DFT results

F2HNa3 (C2/m), (001) surface plane, 6.3 Å film | DFT-LDA | EA: 1.04 eV
Ag4Al (R-3m), (10-11) surface, 7.5 Å film | DFT (PBEsol) | E_vac − E_F: 4.30 eV
Ca2N, (11-20) film, about 9 Å thick, with Mg for the outermost Ca | DFT (PBEsol) | average nearest-neighbor distance ⟨d_NN⟩: 2.144 Å | thickness t measured between outermost atomic centres: 6.436 Å | substituent–host nearest-neighbor distance in the film: 1.999 Å
beta-MoSi2 (P6222), (0001) surface plane, 8.8 Å film | DFT (PBE) | E_vac − E_F: 4.20 eV; vs experiment: MoSi2 (I4/mmm): work function 4.73 eV
CuW (P4/mmm), neutral copper-on-tungsten antisite defect, under -3% of biaxial strain in the (001) plane, 32-atom cell, W-rich | optB88-vdW (remark: doubtful: it includes the strain energy of another functional's geometry) | energy of formation: -0.83 eV
SSeW (R3m), sheet, 2 layers | PBE+D3(BJ) (remark: doubtful) | EA: 3.27 eV
NbS4W (Cm), sheet, 2 layers | PBE+D3(BJ) | cleaving energy: 0.65 J/m2
ClHNa2, (11-20) film, about 7 Å thick ({110} on the underlying cubic axes), with Br for the outermost Cl | DFT (PBE) | E_vac − E_VBM: 5.05 eV
dhcp Pd, neutral hydrogen at an interstitial site, 36-atom cell, from the pure elements | r2SCAN meta-GGA | energy of formation: -0.09 eV
Pt2SSe3 (P2/m) | rev-vdW-DF2 | density of states within about 0.4 eV of the Fermi energy: 0.204 states/eV per atom
NiCu2 (Immm) | DFT-LDA (remark: doubtful) | density of states within about 0.2 eV of the Fermi energy: 0.539 states/eV per atom
NbS3SeW (P3m1), neutral interstitial tungsten, 24-atom cell, from the pure elements | rev-vdW-DF2 (remark: doubtful: a reported test of magnetic order or of stability may not show what is said of it) | energy of formation: 0.69 eV
Ti8Si7Ge (P2/m), neutral Si vacancy (site 3 of 5), 32-atom cell, from the pure elements | DFT (PBE) | energy of formation: 1.95 eV
ReAg2Cl6 (R-3), sheet, 1 layer | r2SCAN+rVV10 | net magnetic moment μ: 0.33 μ_B/atom
CN3Nb4 (Cmmm), boron-for-nitrogen substitution (site 2 of 2), 16.7% B | DFT (PBEsol) | density of states within about 0.4 eV of the Fermi energy: 0.411 states/eV per atom
Nb2Mo3W (P3m1) | DFT (PBEsol) | density of states within about 0.4 eV of the Fermi energy: 0.564 states/eV per atom
AlO4P (P21), (001) surface plane, 9.0 Å film | r2SCAN meta-GGA | E_vac − E_VBM: 8.20 eV
rock-salt NZr (Fm-3m), (001) surface plane, 4.6 Å film | DFT (PBE) | average nearest-neighbor distance ⟨d_NN⟩: 2.242 Å | separation of the film's two opposite outermost atomic planes: 2.351 Å | closest atom–atom distance: 2.242 Å
CaCl2, (111) film, about 8 Å thick, with I for the outermost Cl | DFT (PBEsol) | average nearest-neighbor distance ⟨d_NN⟩: 2.963 Å | thickness t measured between outermost atomic centres: 7.130 Å | substituent–host nearest-neighbor distance in the film: 3.178 Å
AlBLi2S4 (I-4) | DFT (PBE) | density: 2.114 g/cm³ | average nearest-neighbor distance ⟨d_NN⟩: 2.117 Å | length of lattice vector a: 5.506 Å | lattice parameter c: 9.322 Å | mean B–neighbor distance (4 nearest neighbors): 1.949 Å | mean Al–neighbor distance (4 nearest neighbors): 2.276 Å
Li5Mg (P-62m) | DFT (PBEsol) | calculated bandgap: 0.00 eV
B2Ga3InP6 (P3m1), neutral phosphorus-site vacancy (site 5 of 6), 36-atom cell | DFT-LDA | calculated HOMO-LUMO energy gap ΔE_HL: 0.000 eV
K2NbO6Ta (P4/mmm), neutral potassium-site vacancy, 30-atom cell | DFT (PBE) (remark: doubtful) | total spin magnetic moment of the cell: 0.931 μ_B
brookite O2Ti, (010) surface plane, 13.9 Å film | CHGNet 0.3.0 (machine-learned potential) | γ_surf: 0.73 J/m2; vs experiment: O2Ti (brookite, Pbca): mean surface energy 1 J/m² (calorimetry)
CoNiPd (P3m1) | EAM (force field) | C44: 49.08 GPa | Poisson's ratio (Voigt–Reuss–Hill average): 0.344 | polycrystalline longitudinal sound velocity: 4.873 km s⁻¹ | v_t (polycrystal): 2.377 km s⁻¹ | elastic-constant Debye temperature T_D: 342.1 K
In2GaAlO6 (R3), neutral Ga-on-Al antisite, 40-atom cell | DFT (PBE) | mean radial displacement of the defect's first coordination shell (positive outward): 0.059 Å | maximum displacement of a host atom from its unrelaxed position: 0.071 Å
GaAs (P3m1), neutral Ga vacancy, 36-atom cell, Ga-rich | MACE-MPA-0+D3(BJ) (machine-learned potential) | energy of formation: 2.54 eV
Sr2GaAl2Ge (Pmm2), Zn substituting for Ga, 1 in 4 | PBE+D3(BJ) | density of states within about 0.4 eV of the Fermi energy: 0.406 states/eV per atom
HfO6RuSr2 (I4/m) | DFT-LDA | length of lattice vector a: 5.558 Å | lattice parameter c: 7.980 Å
GaInO3 (R3c) | r2SCAN meta-GGA | calculated largest gap near E_F: 2.391 eV | calculated HOMO-LUMO energy gap ΔE_HL: 2.391 eV; vs experiment: GaInO3 (β-Ga2O3 type, C2/m): band gap 3.3 eV (approximate)
Co3Ag3Cu3InPd2 (P3m1) | DFT (PBEsol) | density: 9.277 g/cm³ | average nearest-neighbor distance ⟨d_NN⟩: 2.519 Å | length of lattice vector a: 4.812 Å | lattice parameter c: 9.092 Å | mean In–neighbor distance (9 nearest neighbors): 2.683 Å | mean Pd–neighbor distance (9 nearest neighbors): 2.702 Å
AgCo3 (I4/mmm) | DFT (PBE) | net magnetic moment μ: 1.30 μ_B/atom